Calculated properties

At the DFT-r2SCAN level, a Ga atom (bonded to 4 O at 1.81 to 1.91 Å) in low-density non-crystalline InGaZnO4 (mass density 5.24 g/cm³) (sample 5, generated by quenching, no defect introduced) (remark: such values missed their lab check; a learned potential made the glass) shows a quadrupole coupling C_Q of ⁷¹Ga of 18.3 MHz and a field-gradient asymmetry η of 0.18.